Computed values

Ga$_2$Si$_2$O$_7$ (C2/m) / DFT-PBEsol / hole mass (harmonic mean over directions): 1.537 m_e / shear modulus (Hill average): 60.71 GPa / Young's modulus (Hill average): 164.2 GPa / Poisson's ratio (Hill average): 0.352 / longitudinal speed of sound in a polycrystal: 7.726 km/s
La2SiO5 (C2/c), +1.5% biaxial strain in the (001) plane / DFT-r2SCAN (remark: without LO-TO splitting) / highest zone-center phonon frequency: 934 cm⁻¹
Sn$_3$HfS$_3$Se$_5$ (P3m1), biaxial ε$_∥$ = -2%, (0001) plane / r2SCAN+rVV10 / lattice constant a: 3.677 Å / lattice constant c: 24.85 Å / density: 5.854 g/cm³ / mean distance to the nearest neighbour: 2.618 Å / shortest distance from S to its first shell of neighbours: 2.537 Å / longest distance from S to its first shell of neighbours: 2.580 Å
Mn$_3$CoIn$_4$ (P4/mmm) / SOGGA / volume: 15.8 Å³ per atom
monoclinic benzene (C$_6$H$_6$), under biaxial strain of +3% in the (001) plane, other dimensions fixed / HSE06+D3 / calculated band gap: 5.46 eV
InGaTe$_2$ (P3m1) / HSE06+D3 / volume: 33.8 Å³ per atom
BiRuF$_6$ (R-3) / DFT (LDA) / net magnetic moment: 0.12 μB per atom
MgHg$_2$Zn$_2$Te$_5$ (R3m), R3m ordering, 36% unlike pairs / DFT-r2SCAN / hole mass (harmonic mean over directions): 0.184 m_e / energy relative to the R3m order with 43% unlike pairs: 0.229 meV/atom